Calculated properties

## (100)-oriented Na₂CdTiO₄ surface (No. 82), thickness t = 5.1 Å
r2SCAN+D3(BJ)-ATM results
specific surface energy: 0.88 J/m^2

## (110)-oriented Ti₂Pd₃ surface (No. 63), thickness t = 17.8 Å
SevenNet-0 (machine-learned potential) results
specific surface energy: 1.29 J/m^2

## Sr2YS3 (P-3m1), (11-20) surface, 8.1 Å film
HISS results
remark: doubtful: it includes the strain energy of another functional's geometry
specific surface energy: 0.99 J/m^2

## (101)-oriented RbSrCl₂Br surface (No. 127), thickness t = 4.7 Å
DFT-PBEsol results
specific surface energy: 0.26 J/m^2

## FePt4Ni3 (I4/mmm), (100) surface, 9.5 Å film
EAM (force field) results
specific surface energy: 2.54 J/m^2

## (110)-oriented Ag₇Al₃ surface (No. 25), thickness t = 7.1 Å
r2SCAN+D3(BJ) results
remark: doubtful: it includes the strain energy of another functional's geometry
specific surface energy: 1.13 J/m^2

## (010)-oriented PtPdSi surface (No. 38), thickness t = 3.7 Å
DFT-r2SCAN results
specific surface energy: 1.83 J/m^2

## (112̄0)-oriented RbZnP surface (No. 187), thickness t = 10.1 Å
MACE-MPA-0 (machine-learned potential) results
specific surface energy: 0.43 J/m^2

## Nb6Mn5Ru (Immm), (001) surface, 12.9 Å film
HISS results
remark: doubtful: it includes the strain energy of another functional's geometry
specific surface energy: 3.61 J/m^2

## (110)-oriented SrCaHgP₂ surface (No. 36), thickness t = 12.3 Å
r2SCAN+D4 results
specific surface energy: 1.06 J/m^2

## ScZrZn2 (Cmcm), (010) surface, 4.7 Å film
DFT-PBEsol results
specific surface energy: 1.53 J/m^2

## (112̄0)-oriented La₂RuAlO₆ surface (No. 148), thickness t = 5.5 Å
SevenNet-0 (machine-learned potential) results
specific surface energy: 0.92 J/m^2

## (101)-oriented Nb₂Si surface (No. 140), thickness t = 7.8 Å
PET-OMat-S (machine-learned potential) results
specific surface energy: 2.32 J/m^2

## Mg3Au2Zn2 (Cmmm), (100) surface, 10.1 Å film
DFT (LDA) results
remark: doubtful: it includes the strain energy of another functional's geometry
specific surface energy: 1.17 J/m^2

## (112̄0)-oriented CaCu₂Si surface (No. 166), thickness t = 8.1 Å
DFT-HSE06 results
remark: doubtful: it includes the strain energy of another functional's geometry
specific surface energy: 1.13 J/m^2

## BeGeSb2 (I-42d), (110) surface, 10.3 Å film
DFT-PBEsol results
specific surface energy: 0.79 J/m^2

## (0001)-oriented V₂WMo₂ surface (No. 166), thickness t = 17.7 Å
r2SCAN+SOC results
specific surface energy: 3.29 J/m^2

## (010)-oriented La₃NPBi surface (No. 11), thickness t = 8.6 Å
optPBE-vdW results
remark: doubtful: it includes the strain energy of another functional's geometry
specific surface energy: 0.97 J/m^2

## (110)-oriented Y₃ScAg₂ surface (No. 123), thickness t = 10.1 Å
DFT-HSE06 results
remark: doubtful: it includes the strain energy of another functional's geometry
specific surface energy: 0.98 J/m^2

## (100)-oriented CrAl surface (No. 129), thickness t = 11.9 Å
DFT (LDA) results
remark: doubtful: it includes the strain energy of another functional's geometry
specific surface energy: 2.86 J/m^2

## rock-salt ZrN (Fm-3m), (001) surface, 15.9 Å film
DFT-PBEsol results
specific surface energy: 1.62 J/m^2

## (010)-oriented CaNi₂In₂ surface (No. 12), thickness t = 9.9 Å
r2SCAN+rVV10 results
specific surface energy: 1.28 J/m^2

## (110)-oriented fluorite-type BaF₂ surface, thickness t = 4.3 Å
PET-MAD-S 1.6 (machine-learned potential) results
specific surface energy: 0.48 J/m^2
observed: BaF2 (Fm-3m): surface energy 0.28 J/m² (experimental)

## TiSiC2 (P3m1), (11-20) surface, 9.7 Å film
DFT-PBEsol results
specific surface energy: 2.04 J/m^2